| compound | case | functional | remark | result |
|---|---|---|---|---|
| aqueous cleavage of the B-N bond of B(OH)2-NHBH2 (a cluster model of boron nitride) by HF | 3 added explicit waters, c(etchant) = 1 mol/L, along the associative path | LC-ωPBE-D3(BJ)/SMD//B3LYP-D4 | this method missed its lab check | ΔG of the reactant complex vs. separated reactants (25 °C) 25.9 kJ/mol; first transition-state free energy with respect to infinitely separated reactants (boron–fluorine bond formation and hydrogen transfer, 25 °C) 59.1 kJ/mol; G_rel of the 1st intermediate (adduct, T = 25 °C, referenced to separated reactants) 40.3 kJ/mol; relative Gibbs energy of TS2 (hydrogen transfer, 25 °C, separated reactants as zero) 65.2 kJ/mol; ΔG(IM2) relative to isolated reactants (adduct, T = 25 °C) 45.0 kJ/mol; ΔG_PC relative to isolated reactants (T = 25 °C) -11.0 kJ/mol |
| the aqueous cleavage of the Si-N bond of SiF3-NHSiH3 (a cluster model of silicon nitride) by HF with HCl | 3 further explicit waters, etchant at 1 mol/L, its parts already together, associative path | DLPNO-CCSD(T)/CBS//B3LYP-D4 plus ωB97M-V/SMD solvation | this method missed its lab check | ΔG of the reactant complex vs. separated reactants (25 °C) 26.0 kJ/mol; Gibbs free energy of the first transition state (Si-F bond formation) relative to the separated reactants at 25 °C 36.2 kJ/mol; G_rel of the 1st intermediate (adduct, T = 25 °C, referenced to separated reactants) 21.0 kJ/mol; ΔG(IM2) relative to isolated reactants (adduct, T = 25 °C) -26.9 kJ/mol; third transition-state free energy at 25 °C for silicon–oxygen bond formation with hydrogen transfer, referenced to infinitely separated reactants -17.5 kJ/mol; ΔG(separated reactants → adduct IM3) at 25 °C -44.2 kJ/mol |
| silicon–carbon bond scission by the OH⁻ ion in water for SiC or SiCO modeled as the cluster SiF3-CH(SiH3)2 | 3 added explicit waters, c(etchant) = 1 mol/L, along the associative path | ωB97M-V/SMD//B3LYP-D4 | this method missed its lab check | ΔG of the reactant complex vs. separated reactants (25 °C) 31.7 kJ/mol; G_rel of the 1st intermediate (adduct, T = 25 °C, referenced to separated reactants) -65.4 kJ/mol; Gibbs energy of the second transition state relative to the separated reactants (Si-C breaks, 25 °C) 60.4 kJ/mol; Gibbs free energy change at 25 °C from the separated reactants to the second intermediate, with the bond broken and a new group bonded to the central atom 45.2 kJ/mol; ΔG_PC relative to isolated reactants (T = 25 °C) -146.5 kJ/mol |
| the aqueous cleavage of the Si-H bond of Si(AsH2)(SiH3)(OH)-H (a cluster model of silicon with arsenic) by HF | 3 further explicit waters, etchant at 1 mol/L, associative path | ωB97M-V/C-PCM//B3LYP-D4 | this method missed its lab check | ΔG of the reactant complex vs. separated reactants (25 °C) 22.2 kJ/mol; first transition-state free energy with respect to infinitely separated reactants (silicon–fluorine bond formation and hydrogen transfer, 25 °C) 61.0 kJ/mol; free energy ΔG of the reaction intermediate referenced to infinitely separated reactants (adduct, 25 °C) 54.6 kJ/mol; ΔG‡ of TS2 (Si–H scission with H transfer, 25 °C) measured from the separated reactants 71.0 kJ/mol; ΔG_PC relative to isolated reactants (T = 25 °C) -68.9 kJ/mol |
| oxidation by aqueous H2O2 of the Si–Si bond in silicon modeled as a Si(SiH3)2(OH)–SiH3 cluster | stepwise oxidation mechanism, 6 additional explicit waters, etchant concentration 1 mol/L | PBE0-D3(BJ)/SMD//B3LYP-D4 | this method missed its lab check | ΔG of the reactant complex vs. separated reactants (25 °C) 15.6 kJ/mol; Gibbs free energy of the first transition state (Si-O bond formation and 2 H transfers) relative to the separated reactants at 25 °C 78.3 kJ/mol; free energy ΔG of the reaction intermediate referenced to infinitely separated reactants (adduct, 25 °C) 82.6 kJ/mol; free energy of the second transition state (formation of the Si-O bond, cleavage of the Si-Si and O-O bonds and 2 hydrogen transfers) with respect to the isolated reactants at 25 °C 74.7 kJ/mol; ΔG_PC relative to isolated reactants (T = 25 °C) -475.4 kJ/mol |
| aqueous oxidation of the Si-H bond of Si(BH3⁻)(SiH3)(OH)-H (a cluster model of silicon with boron) by HO2⁻ | stepwise oxidation mechanism, 3 additional explicit waters, etchant concentration 1 mol/L | PBE0-D3(BJ)/SMD//B3LYP-D4 | this method missed its lab check; continuum solvation is poor at so high a charge | ΔG of the reactant complex vs. separated reactants (25 °C) 14.3 kJ/mol; Gibbs free energy of the first transition state (Si-O bond formation) relative to the separated reactants at 25 °C 47.5 kJ/mol; free energy ΔG of the reaction intermediate referenced to infinitely separated reactants (adduct, 25 °C) 44.4 kJ/mol; ΔG‡ of TS2 for H transfer with O–H formation, Si–H cleavage and O–O cleavage at 25 °C, measured from the separated reactants 84.5 kJ/mol; ΔG_PC relative to isolated reactants (T = 25 °C) -418.4 kJ/mol |
| Zn-O bond cleavage in Zn(OH)(H2O)2-OIn(OH)2(H2O) (a cluster model for In, Ga, Zn or Sn oxides such as IGZO or ITO) by aqueous H3PO4 | 3 additional explicit water molecules, 1 M etchant, pathway in which the metal first binds the incoming group | r2SCAN-D4/SMD//B3LYP-D4 | this method missed its lab check; includes the metal's uptake of water; the metal may hold too few waters; forms with a further bridge, which can be much lower, were left out | ΔG of the reactant complex vs. separated reactants (25 °C) -61.0 kJ/mol; Gibbs free energy of the first transition state (Zn-O bond formation) relative to the separated reactants at 25 °C -51.9 kJ/mol; Gibbs energy with respect to the infinitely separated reactants of the intermediate with the bond intact and a new group other than water coordinated to the metal at 25 °C -85.7 kJ/mol; Gibbs free energy change ΔG on going from the separated reactants to the second TS (Zn–O scission) at 25 °C -53.7 kJ/mol; ΔG_PC relative to isolated reactants (T = 25 °C) -70.4 kJ/mol |
| aqueous cleavage of the Si-O bond of SiF3-OB(OH)3⁻ (a cluster model of borosilicate glass) by acid hydrolysis with H3O⁺ | 3 added explicit waters, c(etchant) = 1 mol/L, along the associative path | r2SCAN-D4/SMD//B3LYP-D4 | this method missed its lab check | ΔG of the reactant complex vs. separated reactants (25 °C) -12.4 kJ/mol; Gibbs free energy of the first transition state (Si-O bond formation) relative to the separated reactants at 25 °C 9.3 kJ/mol; G_rel of the 1st intermediate (adduct, T = 25 °C, referenced to separated reactants) 1.1 kJ/mol; relative Gibbs energy of TS2 (hydrogen transfer, 25 °C, separated reactants as zero) 10.2 kJ/mol; ΔG(IM2) relative to isolated reactants (adduct, T = 25 °C) 0.6 kJ/mol; ΔG‡ for H transfer via TS3 measured from the separated reactants at 25 °C 2.4 kJ/mol |
| NH3-mediated Zr–O bond scission in the ZrO2 model cluster Zr(OH)3-OZr(OH)3 in water | 3 additional explicit water molecules, 1 M etchant, pathway in which the metal first binds the incoming group | ωB97M-V/SMD//B3LYP-D4 | this method missed its lab check; includes the metal's uptake of water; the metal may hold too few waters; forms with a further bridge, which can be much lower, were left out | ΔG of the reactant complex vs. separated reactants (25 °C) -58.1 kJ/mol; Gibbs free energy of the first transition state (Zr-N bond formation) relative to the separated reactants at 25 °C -44.0 kJ/mol; Gibbs energy with respect to the infinitely separated reactants of the intermediate with the bond intact and a new group other than water coordinated to the metal at 25 °C -94.2 kJ/mol; Gibbs free energy change ΔG on going from the separated reactants to the second TS (Zr–O scission) at 25 °C -28.2 kJ/mol; ΔG_PC relative to isolated reactants (T = 25 °C) -44.0 kJ/mol |
| the aqueous cleavage of the Ga-As bond of Ga(OH)2(H2O)-AsH2 (a cluster model of GaAs) by HCl | 3 further explicit waters, etchant at 1 mol/L, its parts already together, direct path with no adduct | DLPNO-CCSD(T)/CBS//B3LYP-D4 plus ωB97M-V/SMD solvation | this method missed its lab check; includes the metal's uptake of water; the metal may hold too few waters | ΔG of the reactant complex vs. separated reactants (25 °C) -27.6 kJ/mol; Gibbs free energy of the first transition state (H transfer) relative to the separated reactants at 25 °C 34.0 kJ/mol; G_rel of the intermediate (bond retained, no new ligand but H₂O on the metal, T = 25 °C, isolated reactants as zero) 10.3 kJ/mol; Gibbs energy of the second transition state relative to the separated reactants (Ga-Cl forms and Ga-As breaks, 25 °C) 18.0 kJ/mol; ΔG_PC relative to isolated reactants (T = 25 °C) -37.7 kJ/mol |
| aqueous cleavage of the Si-O bond of SiF3-OSO2OH (a cluster model of SiO2 in sulfuric acid) by HF | 3 added explicit waters, c(etchant) = 1 mol/L, along the associative path | PBE0-D3(BJ)/SMD//B3LYP-D4 | this method missed its lab check | ΔG of the reactant complex vs. separated reactants (25 °C) -42.2 kJ/mol; Gibbs free energy of the first transition state (Si-F bond formation and 2 H transfers) relative to the separated reactants at 25 °C -19.3 kJ/mol; free energy ΔG of the reaction intermediate referenced to infinitely separated reactants (adduct, 25 °C) -56.5 kJ/mol; ΔG_PC relative to isolated reactants (T = 25 °C) -56.8 kJ/mol |
| the aqueous cleavage of the In-O bond of In(OH)F(H2O)-OIn(OH)2(H2O) (a cluster model of In2O3) by HF | 3 further explicit waters, etchant at 1 mol/L, a path on which the metal first binds the new group | PBE0-D3(BJ)/SMD//B3LYP-D4 | this method missed its lab check; includes the metal's uptake of water; the metal may hold too few waters; forms with a further bridge, which can be much lower, were left out | ΔG of the reactant complex vs. separated reactants (25 °C) -56.5 kJ/mol; Gibbs free energy of the first transition state (In-F bond formation) relative to the separated reactants at 25 °C -32.3 kJ/mol; Gibbs energy with respect to the infinitely separated reactants of the intermediate with the bond intact and a new group other than water coordinated to the metal at 25 °C -78.2 kJ/mol; Gibbs free energy change ΔG on going from the separated reactants to the second TS (In–O scission) at 25 °C -41.0 kJ/mol; ΔG_PC relative to isolated reactants (T = 25 °C) -49.9 kJ/mol |
| HF-mediated Ge–O bond scission in the GeO2 model cluster Ge(OGeH3)(OH)2-OGeH3 in water | 3 added explicit waters, c(etchant) = 1 mol/L, along the associative path | r2SCAN-D4/SMD//B3LYP-D4 | this method missed its lab check | ΔG of the reactant complex vs. separated reactants (25 °C) 5.6 kJ/mol; Gibbs free energy of the first transition state (Ge-F bond formation and 2 H transfers) relative to the separated reactants at 25 °C 31.9 kJ/mol; G_rel of the 1st intermediate (adduct, T = 25 °C, referenced to separated reactants) 5.4 kJ/mol; relative Gibbs energy of TS2 (hydrogen transfer, 25 °C, separated reactants as zero) 9.6 kJ/mol; ΔG(IM2) relative to isolated reactants (adduct, T = 25 °C) 2.8 kJ/mol; ΔG(separated reactants → Ge-O cleavage TS3) at 25 °C 24.6 kJ/mol |
| aqueous HF + HCl etch step that breaks the Si-O bond of the SiO2 model cluster Si(OH)3-OSi(OH)3 | with 3 extra water molecules treated explicitly, 1 mol L⁻¹ preassembled etchant, via an associative pathway | ωB97M-V/SMD//B3LYP-D4 | this method missed its lab check | ΔG of the reactant complex vs. separated reactants (25 °C) 8.7 kJ/mol; first transition-state free energy with respect to infinitely separated reactants (silicon–fluorine bond formation and hydrogen transfer, 25 °C) 48.8 kJ/mol; G_rel of the 1st intermediate (adduct, T = 25 °C, referenced to separated reactants) 25.9 kJ/mol; ΔG(IM2) relative to isolated reactants (adduct, T = 25 °C) 18.0 kJ/mol; ΔG(separated reactants → Si-O cleavage TS3) at 25 °C 23.3 kJ/mol; ΔG_PC relative to isolated reactants (T = 25 °C) 0.9 kJ/mol |
| the aqueous cleavage of the Si-N bond of Si(NH2)F2-NHSiH3 (a cluster model of silicon nitride) by water | 3 further explicit waters, in pure water, associative path | LC-ωPBE-D3(BJ)/SMD//B3LYP-D4 | this method missed its lab check | ΔG of the reactant complex vs. separated reactants (25 °C) 22.7 kJ/mol; Gibbs free energy of the first transition state (Si-O bond formation) relative to the separated reactants at 25 °C 35.6 kJ/mol; G_rel of the 1st intermediate (adduct, T = 25 °C, referenced to separated reactants) 20.5 kJ/mol; relative Gibbs energy of TS2 (hydrogen transfer, 25 °C, separated reactants as zero) 36.3 kJ/mol; ΔG(IM2) relative to isolated reactants (adduct, T = 25 °C) 34.0 kJ/mol; ΔG(separated reactants → adduct IM3) at 25 °C -35.4 kJ/mol |
| aqueous reaction in which H2O2 oxidizes the silicon–silicon bond of SiH(OH)-Si on an edge of the hydrogen-capped ten-silicon cage representing the silicon (100) face | stepwise oxidation mechanism, 3 additional explicit waters, etchant concentration 1 mol/L | r2SCAN-D4/SMD//B3LYP-D4 | this method missed its lab check | ΔG of the reactant complex vs. separated reactants (25 °C) 16.9 kJ/mol; G_rel of the 1st intermediate (adduct, T = 25 °C, referenced to separated reactants) 58.7 kJ/mol; relative Gibbs energy of TS2 (hydrogen transfer, 25 °C, separated reactants as zero) 62.1 kJ/mol; ΔG(IM2) relative to isolated reactants (adduct, T = 25 °C) 54.4 kJ/mol; Gibbs energy of the third transition state relative to the separated reactants (Si-O forms, Si-Si breaks, O-O breaks and 3 H transfers, 25 °C) 45.9 kJ/mol; ΔG_PC relative to isolated reactants (T = 25 °C) -478.8 kJ/mol |